DFT results

## CrB-type HfAl, monocrystalline, zero surface specularity, mean over crystallographic orientations
PBEsol + a Boltzmann size-effect model results
remark: not checked against measurements; its bulk resistivity comes from a calculation that missed its lab check
resistivity at 295 K for a film thickness of 5 nm: 53.7 μΩ·cm
resistivity at 295 K for a film thickness of 10 nm: 44.7 μΩ·cm
resistivity at 295 K for a film thickness of 20 nm: 40.2 μΩ·cm
resistivity at 295 K for a film thickness of 50 nm: 37.8 μΩ·cm

## Li₂IrIn in No. 216, monocrystalline, zero surface specularity, mean over crystallographic orientations
RPBE + a Boltzmann size-effect model results
remark: not checked against measurements; its bulk resistivity comes from a calculation that missed its lab check
resistivity at 295 K for a film thickness of 5 nm: 19.6 μΩ·cm
resistivity at 295 K for a film thickness of 10 nm: 14.4 μΩ·cm
resistivity at 295 K for a film thickness of 20 nm: 11.4 μΩ·cm
resistivity at 295 K for a film thickness of 50 nm: 9.66 μΩ·cm

## CrB-type calcium monosilicide in No. 63, monocrystalline with (111) top facet, current flow along [11̄0], zero surface specularity
r2SCAN + a Boltzmann size-effect model results
remark: not checked against measurements; its bulk resistivity comes from a calculation that missed its lab check
resistivity at 295 K for a film thickness of 5 nm: 121 μΩ·cm
resistivity at 295 K for a film thickness of 10 nm: 92.1 μΩ·cm
resistivity at 295 K for a film thickness of 20 nm: 76.3 μΩ·cm

## gamma-MoNi₃, top-surface normal (101), J ∥ [010], single crystal, p = 0, b > a setting
r2SCAN + a Boltzmann size-effect model results
remark: not checked against measurements; its bulk resistivity comes from a calculation that missed its lab check
resistivity at 295 K for a film thickness of 5 nm: 13.3 μΩ·cm
resistivity at 295 K for a film thickness of 10 nm: 11.6 μΩ·cm
resistivity at 295 K for a film thickness of 20 nm: 10.8 μΩ·cm